First-principles data

compound	symmetry	method	computed band gap [eV]
sodium azide	R-3m	DFT-HSE06	5.35